Computed values

HSE06 + SOC gives the Al0.5In0.5As–In0.25Ga0.75As0.25Sb0.75 heterointerface, coherently strained to (001)-oriented InP a band offset CBM(In0.25Ga0.75As0.25Sb0.75) − CBM(In0.5Al0.5As) of -0.00926 eV, a band offset VBM(In0.5Al0.5As) − VBM(In0.25Ga0.75As0.25Sb0.75) of -1.02 eV, a calculated bandgap of Al0.5In0.5As of 1.43 eV and a calculated bandgap of In0.25Ga0.75As0.25Sb0.75 of 0.403 eV. HSE06 + SOC predicts that GaAs0.4375Sb0.5625/In0.125Ga0.875As on In0.125Al0.875As(001) has a band offset CBM(In0.125Ga0.875As) − CBM(GaAs0.4375Sb0.5625) of -0.385 eV, a band offset VBM(GaAs0.4375Sb0.5625) − VBM(In0.125Ga0.875As) of 0.622 eV, a calculated bandgap of GaAs0.4375Sb0.5625 of 0.786 eV and a calculated bandgap of In0.125Ga0.875As of 1.02 eV. HSE06 + SOC predicts that the InAs–AlSb heterointerface, coherently strained to (110)-oriented In0.75Al0.25As has a band offset CBM(AlSb) − CBM(InAs) of 0.947 eV, a band offset VBM(InAs) − VBM(AlSb) of -0.327 eV, a calculated bandgap of InAs of 0.361 eV and a calculated bandgap of AlSb of 0.981 eV. In experiments on the interface of AlSb with InAs, the conduction band offset is 1.3 eV (AlSb's edge is the higher) and the valence band offset is 0.13 eV (AlSb's edge is the higher, (001) face). HSE06 + SOC predicts that the Ge0.8125Si0.1875–Ge0.25Si0.75 heterointerface, coherently strained to (001)-oriented Si0.25Ge0.75 has a band offset CBM(Si0.75Ge0.25) − CBM(Si0.1875Ge0.8125) of -0.566 eV, a band offset VBM(Si0.1875Ge0.8125) − VBM(Si0.75Ge0.25) of 0.338 eV, a calculated bandgap of Ge0.8125Si0.1875 of 0.932 eV and a calculated bandgap of Ge0.25Si0.75 of 0.704 eV. HSE06 + SOC gives the Sn0.125Ge0.875–Si heterointerface, coherently strained to (001)-oriented Ge a band offset CBM(Si) − CBM(Ge0.875Sn0.125) of -0.691 eV, a band offset VBM(Ge0.875Sn0.125) − VBM(Si) of 0.777 eV and a calculated bandgap of Si of 0.469 eV. HSE06 + SOC predicts that the GaAs0.25P0.1875Sb0.5625–AlP heterointerface, coherently strained to (110)-oriented Al0.5625Ga0.4375As has a band offset CBM(AlP) − CBM(GaAs0.25P0.1875Sb0.5625) of -0.194 eV, a band offset VBM(GaAs0.25P0.1875Sb0.5625) − VBM(AlP) of 1.58 eV, a calculated bandgap of GaAs0.25P0.1875Sb0.5625 of 0.658 eV and a calculated bandgap of AlP of 2.04 eV. a dielectric-dependent hybrid + SOC predicts that the β-Ga1.75In0.25O3–β-Al1.25In0.25Ga0.5O3 heterointerface, coherently strained to (010)-oriented β-Ga1.75In0.25O3 has a band offset CBM(β-Al1.25In0.25Ga0.5O3) − CBM(β-Ga1.75In0.25O3) of 0.925 eV, a calculated bandgap of β-Ga1.75In0.25O3 of 4.75 eV and a calculated bandgap of β-Al1.25In0.25Ga0.5O3 of 5.76 eV. HSE06 + SOC gives the In0.625Al0.1875Ga0.1875As–In0.375Al0.625As0.75P0.25 heterointerface, coherently strained to (001)-oriented InP a band offset CBM(In0.375Al0.625As0.75P0.25) − CBM(In0.625Al0.1875Ga0.1875As) of 0.662 eV, a band offset VBM(In0.625Al0.1875Ga0.1875As) − VBM(In0.375Al0.625As0.75P0.25) of 0.233 eV, a calculated bandgap of In0.625Al0.1875Ga0.1875As of 0.856 eV and a calculated bandgap of In0.375Al0.625As0.75P0.25 of 1.75 eV.